β-Si3N4(0001) (clean, reconstructed surface), recoil ejection of Si from the surface, individual trajectory of silicon recoiling perpendicularly outward from 0.66 Å below the slab's highest atom, initial kinetic energy 17.81 eV, 3 Si–N bonds to the surface, 0 K, 1.50 nm² cell by r2SCAN molecular dynamics → ΔE_pot(t = 44.06 fs) 11.55 eV, ΔE_pot(t = 58.09 fs) 11.46 eV, ΔE_pot(t = 76.22 fs) 11.64 eV, ΔE_pot(t = 87.84 fs) 13.79 eV
polar orthorhombic (Pca21) HfO2 with Si on 6.25% of the cation sites and Sn on 6.25% of the cation sites, zero stress, one Hf28Si2Sn2O64 special quasirandom structure (SQS) by r2SCAN+rVV10 (remark: not checked against measurements; the polar phase is strongly distorted) → average high-frequency dielectric constant ε_∞ 4.58
reaction TiCpCl3(g) + 7/2 SiH3N(CH3)2(g) → TiSi2(s) + 7/2 CH3NCH2(g) + 3/2 SiCl2(g) + 5/2 C2H2(g) + 7 H2(g) by CCSD(T) with measured sublimation enthalpies and rev-vdW-DF2's formation energy of the solid → ΔH(298 K) of reaction 11.63 eV
an extra Ir atom in amorphous Nb2O5, charge +3, Fermi level at mid-gap, mean over cells' lowest sites by HSE06 on r2SCAN geometries (remark: not checked against measurements; a learned potential made the glass; the glass settled further in some cells) → E_sol vs. isolated Ir atom -6.72 eV
HfZrO4 (Pc, #7), nearest-neighbor Sr_Hf–Ti_Hf pair, polar orthorhombic phase, Hf and Zr in alternate (001) planes, charge -1, spin 1/2, about C1 symmetry, nucleus: O with 1 O at 2.07 Å, 1 Hf at 2.08 Å, 1 Zr at 2.10 Å and 1 Sr at 2.33 Å, with the most spin by HSE06 (remark: this charge is never the stable one) → a_iso(¹⁷O) -56.5 MHz, anisotropic ¹⁷O hyperfine coupling constant b (A∥ = a + 2b) -95.7 MHz, e²qQ/h for ¹⁷O -9.89 MHz, electric field gradient asymmetry parameter 0.38, ∫(ρ↑ − ρ↓) dV over the atom's Voronoi cell 0.592 electrons, l = 0 projected spin population in the atom's PAW sphere 0.011 electrons
reaction between H3PO4 and Sn(OH)3(NHSnF3) in aqueous solution giving SnF3(OP(O)(OH)2) and Sn(OH)3(NH2), 1 M in pure H2O, no dissociation, no explicit solvent waters by ωB97M-V/SMD//B3LYP-D4 (remark: checked against only a few measurements) → reaction free energy at 25 °C 12.1 kJ mol⁻¹, electronic reaction energy ΔE 15.7 kJ mol⁻¹
tetragonal GeO2, N_O, total spin moment of 1 μB in the +2 charge state and 0 μB in the +1 charge state, with a metastable structure in the +2 charge state by HISS + one-dimensional multiphonon theory with HSE06 coupling (remark: one charge is never the lowest (negative U); the carrier changes its orbital on the way; other routes probably dominate; such values missed their lab check badly, and real capture can be far faster) → electron capture cross-section σ_n at 300 K via direct multiphonon emission, defect charge q = +2 before capture 3.2e-18 cm²
a free-standing (100) film of 6 cation layers cut from polar orthorhombic (Pca21) ZrO2, polar axis c, 1×2 cell, bare, doped with 1 La for Zr and 1 F for O per 51 Å² cell, dopants in the second cation layer by r2SCAN+rVV10 (remark: this method missed its lab check) → E_seg(La) relative to mid-slab sites (negative if the segregated site is preferred) -0.430 eV per La
polar orthorhombic ZrO2 (space group Pca2₁), (101) film biaxially strained by +2%, P reversal in 32 f.u., lowest path found, path unconstrained by HSE06 on r2SCAN+rVV10 geometries → calculated energy gap (at the transition state) 5.67 eV
BCl2(N(SiMe3)2) + e⁻ → BCl2 + [N(SiMe3)2]⁺ (rearranged) + 2 e⁻, gas phase, hmds: bis(trimethylsilyl)amido by ωB97M-V//ωB97X-D3(BJ) (remark: not checked against measurements) → thermochemical threshold at 0 K 11.29 eV
bilayer of SnSSe (S-Sn-Se from the bottom) in AbC BcA stacking, site order: bottom to top, uppercase = anion by LDA (remark: not checked against measurements) → valence band maximum with respect to the top-surface vacuum level -5.913 eV, energy of the conduction band bottom with the top-side vacuum level set to zero -5.477 eV
amorphous mixed oxide of indium, gallium and zinc in the atomic proportions 1:4:1, In atom (with a share of the trapped electrons; neighbours O at 2.23, 2.33, 2.41 and 2.53 Å; nearest metal Ga at 3.05 Å; 3.9 Å from the defect) at interstitial H (charge -1; as a hydroxyl; nearest metals Ga at 2.3 Å, Ga at 2.5 Å, Ga at 2.5 Å, Ga at 2.6 Å and Ga at 2.7 Å) by LAK on r2SCAN geometries (remark: such values missed their lab check, which had only other elements; a learned potential made the glass; it may ionize in a larger cell; metals trap two of the electrons, and in HSE06 such forms are almost never as stable as charge +1) → indium-115 quadrupolar coupling C_Q -239 MHz, quadrupolar asymmetry parameter η_Q 0.28
NiSi (Pnma), free-standing 1.11 nm thick (001) film, 16 atomic layers, both faces Si-terminated and cut 0.59 Å above the next Ni layer, with 5.9 H atoms/nm² adsorbed in an ordered layer on the top face, 300 K, current along [010] by PBEsol on rescaled r2SCAN geometries (remark: not checked against measurements) → width-normalized ballistic conductance at ΔE_F = -0.2 eV 7.87 G₀/nm, width-normalized ballistic conductance at ΔE_F = -0.1 eV 7.84 G₀/nm, width-normalized ballistic conductance at ΔE_F = +0.1 eV 7.45 G₀/nm, width-normalized ballistic conductance at ΔE_F = +0.2 eV 6.83 G₀/nm
bare hexagonal La2O3(0001), Xe atom (bonded to La of the surface) of reacted XeF2 (split into Xe (on La) and 2 × F (on La)), coverage 0.83 per nm² by PBEsol ΔSCF on r2SCAN+rVV10 geometries (remark: not checked against measurements; other products may be lower; a little less sure, as it converged slowly) → Xe 3d5/2 BE shift from Xe with 2 bonded F neighbors in XeF2 vapor -3.53 eV
In at the Σ13 (510)[001] symmetric tilt grain boundary in bcc Mo, substituting for Mo 1.6 Å from the boundary plane, one solute atom per 0.76 nm² by r²SCAN (remark: this method missed its lab check) → solute binding energy relative to a substitutional site in bulk Mo, negative if bound -0.33 eV
normal As–As bond in the vicinity of the GaAs(001)/Al2O3 interface (GaAs with As termination), 1.5 Å into the GaAs from interface 2, the lower As-terminated (001) face of GaAs against Al2O3, at a site bonded to 1 Al + 1 As + 2 Ga by TASK (remark: one site in one model; a lower state of another sort isn't counted; a charge may be bound only by the small cell; the same calculation in HSE06 missed its lab check) → (0/-1) charge transition level above the VBM of GaAs 1.29 eV
indium gallium oxide (amorphous, 1 In per 5 Ga), In atom (neighbours O at 2.06, 2.08, 2.15, 2.18 and 2.23 Å; nearest metal Ga at 3.06 Å; 2.29 Å from the defect) at an O vacancy (charge +2; the missing O was bonded to 1 In and 2 Ga; nearest metals Ga at 2.1 Å, In at 2.3 Å, Ga at 3.1 Å, Ga at 3.5 Å and In at 3.6 Å) by HSE06 on r2SCAN geometries (remark: such values missed their lab check, which had only other elements; a learned potential made the glass) → indium-115 quadrupolar coupling C_Q 203 MHz, quadrupolar asymmetry parameter η_Q 0.66
the aqueous cleavage of the Ge-Ge bond of GeH(GeH3)(OH)-GeH3 (a cluster model of germanium) by OH⁻ with N(CH3)4⁺, 3 further explicit waters, etchant at 1 mol/L, its parts already together, associative path by r2SCAN-D4/SMD//B3LYP-D4 (remark: this method missed its lab check; the vibrations don't confirm a saddle) → Gibbs free energy ΔG at 25 °C of the second transition state, in which the Ge–Ge bond breaks, referenced to infinitely separated reactants 67.3 kJ mol⁻¹
cubic RhAl (Pm-3m, #221), Ru dissolved, element-rich limits at μ_i = μ_i(pure element) or where a vacancy formation energy reaches zero, other compounds neglected by RPBE on r2SCAN geometries (remark: the same calculation in r2SCAN missed its lab check) → activation energy for Rh-vacancy-mediated diffusion at equilibrium under Rh-rich conditions, referenced to the most stable site 5.33 eV, activation energy for Rh-vacancy-mediated diffusion at equilibrium under Al-rich conditions, referenced to the most stable site 3.75 eV
(111)-oriented SrZrO3/BaZrO3 perovskite superlattice, (m, n) = (2, 2) cation planes, relaxed to stress σ = 0, SG P-1, pc axes a ≤ b ≤ c, single domain, T = 0 K, const. strain by GGA-PBEsol (remark: not checked against measurements; its symmetry isn't settled) → lowest principal static dielectric constant 35.8, intermediate principal static dielectric constant 42.0, static relative permittivity ε_r (maximum principal value) 68.3
zinc-blende CdTe (F-43m), Ge on Cd's site, net spin 1 μB at charge +1 and 0 μB at charge 0 by r²SCAN (remark: such energies were too low in their lab check) → vertical PL energy, conduction band electron captured by the defect at q = +1 0.40 eV, vertical absorption energy for exciting an electron from the defect at charge 0 to the conduction band 0.90 eV, vertical emission energy for radiative capture of a hole by the defect in charge state 0 0.28 eV, vertical photoionisation energy for hole release from charge state +1 0.78 eV
amorphous InGaZnO4 of low density (5.24 g/cm³), Ga atom (bonded to 4 O; 3.46 Å from the defect) at an O vacancy with one H 3.9 Å away (charge -1; as H on metal; the missing O was bonded to 2 In and 1 Ga; the metals nearest to the vacant site are In at 1.6 Å, In at 2.0 Å, In at 2.9 Å, In at 3.5 Å and Ga at 3.5 Å) by r²SCAN (remark: not checked against measurements; a learned potential made the glass; metals trap two of the electrons, and in HSE06 such forms are almost never as stable as charge +1; without the cell's charged background, about 0.2 eV higher per unit of positive charge; with the core hole its sign may differ) → initial-state Ga 1s core-level shift (CLS) from the mean Ga binding energy in the defect-free film -0.08 eV, initial-state Ga 1s core-level binding energy shift relative to the same atom in the defect-free structure -0.24 eV
O vacancy complexed with NH near the m-HfO2(001)/a-SiO2 heterointerface, distance to interface 1 = 0.7 Å, in m-HfO2 by HISS (remark: one site in one model; not checked against measurements) → dissociation energy into the defect plus a free NH radical (positive if bound), charge +2 conserved 1.95 eV, dissociation energy into the defect plus a free NH radical (positive if bound), charge +1 conserved 3.72 eV, dissociation energy into the defect plus a free NH radical (positive if bound), charge 0 conserved 6.14 eV, binding energy (positive if bound) relative to a free NH radical (Fermi level at mid-gap of monoclinic HfO2) 3.04 eV
hydrogen at an interstitial site near the junction of orthorhombic-phase HfO2(100) and amorphous Al2O3, d = 3.5 Å from interface 1 into a-Al2O3, bonding: 1 O (q = +1), 2 Al (q = -1) by HISS (remark: one site in one model; its depth differs with its charge; the same calculation in HSE06 missed its lab check) → effective correlation energy U_eff at charge state 0 -3.41 eV